{"formula": "tetragonal Fe2 Sc1 Si2", "sg": "I4/mmm, tetragonal", "case": "transition: Curie", "xc": "r²SCAN disordered spins", "mean-field estimate of the Curie point from a disordered-spin calculation [K]": 1290}